DFT results

compound, symmetry, method, heat of formation [eV per atom]
V₂MoS₅Te, P3m1, r2SCAN+D3(BJ), -0.95